Calculated properties

dangling bond on a Si atom bound to one other Si and two O atoms in the vicinity of the SiO$_2$ interface on (110) Si$_{0.75}$Ge$_{0.25}$ pseudomorphic to Si, 1.4 Å into the amorphous SiO2 from interface 1, total charge 0, reaction: Si• + NH3 → Si-NH2 + H
functional: r²SCAN+rVV10
remark: one path at one site in one model; the released atom ends up bonded, not free; an end point may not be fully relaxed; more than one step, with one saddle converged; not checked against measurements
energy of the transition state relative to the neutral dangling bond alone and NH3 in the gas: 0.16 eV

O_3≡Si• defect near the interface of SiO$_2$ on the polar faces of 4H-SiC, 4.6 Å into the amorphous SiO2 from interface 1, the Si face, (0001), of 4H-SiC against SiO2, total charge 0, reaction: Si• + NH3 → Si-NH2 + H
functional: r²SCAN+rVV10
remark: one path at one site in one model; the bonds that change differ from those named; not checked against measurements
energy of the transition state relative to the neutral dangling bond alone and NH3 in the gas: 0.04 eV
energy of the final state relative to the neutral dangling bond alone and NH3 in the gas: -0.37 eV

a Si dangling bond (backed by two O and one Si) near the interface of SiO2 on Si(111), 1.4 Å into the amorphous SiO2 from interface 1, total charge 0, reaction: Si• + NH3 → Si-NH2 + H
functional: r²SCAN+rVV10
remark: one path at one site in one model; the released atom ends up bonded, not free; an end point may not be fully relaxed; more than one step, with one saddle converged; not checked against measurements
energy of the transition state relative to the neutral dangling bond alone and NH3 in the gas: -0.12 eV